Relaxed structures from a DFT study of these cases:
- the reaction Sn(HCOO)3* + F* + HCOOH(g) → Sn(HCOO)4* + HF(g) at a top Sn atom (originally bonded to 6 F) on SnF4(001)
- the reaction Sn(HCOO)4* → Sn vacancy + Sn(HCOO)4(g) at a top Sn atom (originally bonded to 6 F) on SnF4(001)
- the reaction Sn* + 4 F* → Sn vacancy + SnF4(g) at a top Sn atom (originally bonded to 6 F) on SnF4(001)
- the reaction Sn* + 4 F* + 4 HCOOH(g) → Sn vacancy + Sn(HCOO)4(g) + 4 HF(g) at a top Sn atom (originally bonded to 6 F) on SnF4(001)
- the etch reaction SnF4(s) + 4 HCOOH(g) → Sn(HCOO)4(g) + 4 HF(g) of bulk SnF4 (I4/mmm)
- a top Sn atom (originally bonded to 6 F) carrying 3 HCOO (the surface has 3 F fewer) on SnF4(001)
- a top Sn atom (originally bonded to 6 F) carrying 4 HCOO (the surface has 4 F fewer) on SnF4(001)

They can include metastable forms and reference structures, such as a clean host or a free molecule. Learned potentials proposed many of the starting structures, and made any amorphous part.

A slab (C4F116H4O8Sn30), relaxed in r2SCAN+rVV10 with the first 40 atoms held:
162
Lattice="12.8433 0 0 0.0001 12.8432 0 0 0 30" pbc="T T F"
F 6.421 -0.001 6
F 2.568 1.284 6
F 11.558 2.568 6
F 7.705 3.852 6
F 3.853 5.136 6
F 0 6.421 6
F 8.99 7.705 6
F 5.137 8.99 6
F 1.284 10.274 6
F 10.274 11.558 6
Sn 6.421 -0.001 7.871
F 4.495 0.642 7.851
F 10.916 0.641 7.852
Sn 2.568 1.284 7.872
F 0.641 1.926 7.852
F 7.064 1.926 7.851
Sn 11.558 2.568 7.872
F 3.21 3.21 7.852
F 9.632 3.211 7.852
Sn 7.705 3.852 7.872
F 5.779 4.495 7.852
F 12.201 4.494 7.852
Sn 3.852 5.137 7.872
F 1.926 5.779 7.852
F 8.348 5.779 7.852
Sn -0.001 6.421 7.871
F 4.495 7.063 7.851
F 10.916 7.063 7.852
Sn 8.99 7.705 7.872
F 0.642 8.347 7.852
F 7.063 8.348 7.852
Sn 5.137 8.989 7.872
F 3.21 9.632 7.852
F 9.633 9.632 7.852
Sn 1.284 10.274 7.872
F 5.779 10.916 7.852
F 12.201 10.916 7.852
Sn 10.274 11.558 7.872
F 1.927 12.2 7.852
F 8.348 12.2 7.852
F 7.69 10.289 9.747
F 2.567 1.269 9.762
F 5.136 2.578 9.833
F 11.551 2.562 9.761
F 1.284 3.849 9.808
F 7.696 3.848 9.761
F 3.853 5.139 9.762
F 10.263 5.123 9.816
F 0.007 6.428 9.761
F 6.418 6.408 9.805
F 2.583 7.732 9.843
F 8.985 7.717 9.762
F 5.147 8.996 9.762
F 11.611 8.99 9.791
F 1.297 10.282 9.761
F 3.865 11.532 9.84
F 10.269 11.559 9.762
F 0 12.828 9.805
F 6.415 12.831 9.76
F 8.96 1.279 9.858
F 9.671 9.653 11.604
Sn 7.745 10.248 11.631
Sn 12.83 0.006 11.693
F 4.513 0.632 11.692
F 10.893 0.635 11.687
F 0.616 1.935 11.689
Sn 5.122 2.571 11.724
F 3.188 3.184 11.713
F 9.594 3.219 11.725
Sn 1.275 3.858 11.699
F 5.783 4.487 11.728
F 12.189 4.493 11.69
Sn 10.273 5.134 11.709
F 1.919 5.782 11.679
F 8.348 5.775 11.697
Sn 6.428 6.411 11.695
F 4.512 7.064 11.717
F 10.93 7.055 11.656
Sn 2.586 7.699 11.733
F 0.683 8.404 11.749
F 7.045 8.351 11.671
Sn 11.583 8.975 11.681
F 12.231 10.904 11.741
Sn 3.843 11.559 11.728
F 1.915 12.181 11.736
F 8.292 12.2 11.748
Sn 8.979 1.286 11.75
F 7.032 1.877 11.757
F 3.248 9.632 11.762
F 5.817 10.934 11.783
F 7.85 10.179 13.519
F 12.747 0.048 13.568
F 8.94 1.265 13.635
F 5.106 2.508 13.607
F 1.235 3.887 13.582
F 10.251 5.174 13.595
F 6.452 6.423 13.579
F 2.591 7.642 13.613
F 9.032 7.748 13.638
F 11.513 8.957 13.56
F 3.971 11.713 13.61
F 2.41 1.239 13.726
F 11.434 2.657 13.708
F 3.804 5.07 13.668
F 12.834 6.467 13.673
F 7.66 3.779 13.768
F 5.054 9.041 13.821
F 10.226 11.632 13.782
F 1.78 10.403 13.969
H 6.156 11.144 14
C 6.085 11.532 15.001
O 6.386 12.726 15.202
F 12.358 10.688 15.286
F 5.684 4.386 15.538
F 8.34 5.856 15.504
F 4.693 6.876 15.539
Sn 9.014 7.781 15.529
F 7.085 8.369 15.542
F 11.072 0.708 15.626
Sn 2.331 1.291 15.622
F 0.569 2.25 15.614
Sn 11.472 2.707 15.6
F 2.978 3.24 15.607
F 12.115 4.634 15.611
Sn 3.779 5.069 15.563
F 1.92 5.85 15.58
Sn 0.018 6.552 15.566
F 10.917 7.127 15.609
F 0.648 8.447 15.579
Sn 10.604 11.56 15.639
F 4.277 0.907 15.676
F 9.558 3.33 15.698
Sn 7.645 3.958 15.652
Sn 5.099 8.838 15.721
F 9.712 9.682 15.673
F 1.195 12.469 15.703
Sn 1.501 10.377 15.845
F 3.1 9.025 15.908
O 5.734 10.777 15.96
F 7.2 2.04 16.1
O 8.766 12.199 16.325
O 3.234 11.47 16.616
Sn 5.876 0.709 17.063
F 3.801 5.182 17.442
F 0.029 6.503 17.443
F 8.949 7.759 17.41
F 2.297 1.29 17.517
F 11.432 2.671 17.479
F 7.573 4.277 17.516
F 11.128 11.444 17.463
C 8.346 11.84 17.465
O 4.937 2.569 17.552
F 5.212 8.668 17.6
F 1.015 10.192 17.658
C 3.568 11.675 17.81
O 7.269 12.257 17.948
H 8.923 11.138 18.075
O 4.548 12.398 18.157
C 5.611 2.671 18.622
H 3.006 11.208 18.624
O 6.417 1.747 18.904
H 5.481 3.54 19.267
